First-principles data

Within hybrid DFT (HSE06), rhombohedral KNbO3 (space group R3m) is found to have a calculated energy gap of 3.68 eV.